formula & symmetry & system & theory & remark & result \\
\hline
Ag2BiAlS4 & Pmn21 & P substituting for S (site 1 of 3), 6.25% P & r2SCAN meta-GGA & - & net spin moment of the cell 1 μB; largest spin moment on one atom 0.230 μB \\
CaAg5F8 & I-4 & Cl substituting for F (2-fold site), 1 in 16 & DFT-LDA & doubtful: it includes the strain energy of another functional's geometry & substitution energy 0.92 eV \\
CsCuBr3 & I4/mmm & neutral Br vacancy (site 1 of 2), 30-atom cell & HISS & doubtful & net spin moment of the cell 1 μB \\
monoclinic NbOBrI₂ & C2 & neutral O vacancy defect, calculated in a cell of 30 atoms & r2SCAN+D3(BJ)-ATM & doubtful: differences from other cells or methods may come from unequal k-meshes, smearings or other settings & largest spin moment on one atom 0.302 μB \\
monoclinic Y₂C₃N₆ & C2/m & Ru on the Y site, 1-in-6 replacement & r2SCAN meta-GGA & - & lattice constant a 14.48 Å; lattice constant b 3.669 Å; lattice constant c 5.191 Å; change in volume per atom -2.723 % \\
MoCu4 & I4/mmm & (110) surface, 5.4 Å film & r2SCAN meta-GGA & - & surface energy 2.20 J/m2 \\
zinc-blende cadmium sulfide & - & Fe on the Cd site, 1-in-16 replacement & r2SCAN meta-GGA & - & lattice constant a 5.851 Å; mean distance from the doped site to its 4 nearest neighbours 2.353 Å; change in volume per atom -1.620 % \\
BaMg2PtAu & I4mm & (100) surface, 4.4 Å film & r2SCAN meta-GGA & - & surface energy 0.82 J/m2 \\
β-osmium tetraphosphide & - & - & r2SCAN+rVV10 & - & onset of strong absorption (10 per μm) 2.131 eV; reflectance at 589 nm 42.11 %; refractive index at 589 nm 4.654; extinction coefficient at 589 nm 0.435; refractive index at 193 nm 2.293; extinction coefficient at 193 nm 3.078 \\
hexagonal ZrCu₂Ga & P6₃/mmc & Ti on the Zr site, 1-in-8 replacement & DFT (PBEsol) & - & substitution energy 0.59 eV \\
La2FeCoO6 & R-3 & (11-20) surface, 10.9 Å film & r2SCAN meta-GGA & - & electron affinity 4.32 eV \\
tetragonal MgZn₂SnSe₄ & I4̄2m & - & DFT (PBEsol) & - & mean electron effective mass 0.31 m_e \\
triclinic Ca₅Ge₃O₁₁ & P1̄ & - & r2SCAN+D3(BJ) & - & formation energy -2.77 eV/atom \\
tetragonal Ag₂CuSbS₄ & I4̄2m & Te on the S site, 1-in-16 replacement & r2SCAN+SOC & doubtful: it includes the strain energy of another functional's geometry & substitution energy 0.58 eV \\
monoclinic Ba₄PoI₄ & C2/m & - & HSE06 hybrid DFT & - & density of states within about 0.4 eV of the Fermi level 0.424 states/eV per atom \\
orthorhombic Pb₄Se₃Te & Fmmm & - & r2SCAN meta-GGA & - & formation energy -0.62 eV/atom \\
(010) monoclinic MgHgS₂ surface & Cm & 10.3 Å thick film & MACE-MPA-0 (machine-learned potential) & - & surface energy 0.33 J/m2 \\
MoCr2 & Fd-3m & neutral Mo vacancy, 24-atom cell, Mo-rich & vdW-DF2 & doubtful: it includes the strain energy of another functional's geometry & formation energy 2.09 eV \\
triclinic ZrSn₃Se₈ & P1̄ & S on the Se site (site 1 of 4), 1-in-16 replacement & r2SCAN+rVV10 & - & substitution energy -0.28 eV \\
Ca4Zn3Cd & Fmmm & - & r2SCAN meta-GGA & - & calculated band gap 0.00 eV \\
tetragonal MoNi₁₄Ga & P4/mmm & Cu on the Ni site (site 1 of 5), 1-in-28 replacement & r2SCAN meta-GGA & - & lattice constant a 4.993 Å; lattice constant c 7.022 Å; mean distance from the doped site to its 12 nearest neighbours 2.490 Å; change in volume per atom 0.124 % \\
tetragonal K₂NaNbSe₄ & I4̄2m & - & DFT (PBEsol) & without LO-TO splitting & highest zone-center phonon frequency 304 cm-1 \\
monoclinic La₃Pt₄Zn₄ & C2/m & Ni on the Zn site, 1-in-12 replacement & r2SCAN meta-GGA & - & substitution energy 0.73 eV \\
RuIr6Ga & P4/mmm & - & r2SCAN meta-GGA & - & lattice constant a 3.832 Å; lattice constant c 7.684 Å \\
(010) monoclinic Ag₂HgGeSeTe₃ surface & Cm & 13.3 Å thick film & vdW-DF2 & - & ionization energy 5.63 eV \\
(001) triclinic Cu₃Nb₂O₈ surface & P1̄ & 17.3 Å thick film & r2SCAN meta-GGA & not the ground state & surface energy 1.01 J/m2 \\
monoclinic CrPd₂Au₆ & C2/m & - & DFT (PBEsol) & not the ground state & formation energy -0.04 eV/atom \\
LaAuAgGe2 & I-4m2 & - & DFT (PBEsol) & - & volume 20.2 Å³/atom \\
tetragonal Ru₄IrNiAl₄ & P4mm & - & MS-PBEl & - & density of states within about 0.2 eV of the Fermi level 0.765 states/eV per atom \\
(100) orthorhombic Ba₃In₂Ge₂ surface & Immm & 11.2 Å thick film & WC & - & density of states within about 0.2 eV of the Fermi level 0.996 states/eV per atom \\
CaAu4Al8Si & P4mm & - & AM05 & - & density of states within about 0.4 eV of the Fermi level 0.277 states/eV per atom \\
(100) orthorhombic Cd₂HgS₂Se surface & Cmc2₁ & 12.6 Å thick film & vdW-DF3-opt2 & doubtful: it includes the strain energy of another functional's geometry & surface energy 0.45 J/m2 \\